Compound; Symmetry; System; Theory; Result
ScCu₃ intermetallic; #139; (100) surface, film thickness 3.9 Å; PBE; "average nearest-neighbor distance 2.561 Å; film thickness (nucleus to nucleus) 2.481 Å; shortest interatomic distance 2.542 Å"
potassium mercury antimonide (KHgSb); #194; (11-20) surface, film thickness 9.6 Å; PBEsol; "average nearest-neighbor distance 2.936 Å; film thickness (nucleus to nucleus) 7.760 Å; shortest interatomic distance 2.650 Å"
indium aluminum nitride (In₂AlN₃); #36; (100) surface, film thickness 5.1 Å; PBE; "average nearest-neighbor distance 1.982 Å; film thickness (nucleus to nucleus) 3.225 Å; shortest interatomic distance 1.922 Å"
Ir₂Co intermetallic; #71; (100) surface, film thickness 4.0 Å; PBEsol; "average nearest-neighbor distance 2.469 Å; film thickness (nucleus to nucleus) 2.470 Å; shortest interatomic distance 2.375 Å"
cadmium zinc chloride (CdZnCl₄); #12; ultrathin sheet, 1-layer; PBE+D3(BJ); "average nearest-neighbor distance 2.515 Å; thickness between the outermost atoms 2.885 Å; a 3.691 Å; b 6.450 Å"
(11-20)-oriented Ga₂Al₂P₃As surface; #160; film thickness 5.9 Å; PBE; "average nearest-neighbor distance 2.373 Å; film thickness (nucleus to nucleus) 4.563 Å; shortest interatomic distance 2.338 Å"
tantalum niobium germanide (Ta₂NbGe₆); #21; (001) surface, film thickness 20.4 Å; PBE; "average nearest-neighbor distance 2.640 Å; film thickness (nucleus to nucleus) 18.63 Å; shortest interatomic distance 2.566 Å"
KFe2As2; I4/mmm; (101) surface, 3.6 Å film; PBEsol; "average nearest-neighbor distance 2.513 Å; film thickness (nucleus to nucleus) 2.661 Å; shortest interatomic distance 2.309 Å"
(001)-oriented rock salt ZrC surface; #225; film thickness 4.7 Å; PBEsol; "average nearest-neighbor distance 2.196 Å; film thickness (nucleus to nucleus) 2.198 Å; shortest interatomic distance 2.196 Å"
NiCu intermetallic; #129; (001) surface, film thickness 7.0 Å; PBEsol; "average nearest-neighbor distance 2.451 Å; film thickness (nucleus to nucleus) 5.156 Å; shortest interatomic distance 2.435 Å"
(100)-oriented NbVAsP surface; #44; film thickness 6.6 Å; PBE; "average nearest-neighbor distance 2.420 Å; film thickness (nucleus to nucleus) 5.564 Å; shortest interatomic distance 2.346 Å"
(11-20)-oriented Cd₂SeTe surface; #156; film thickness 9.1 Å; PBE; "average nearest-neighbor distance 2.676 Å; film thickness (nucleus to nucleus) 7.528 Å; shortest interatomic distance 2.600 Å"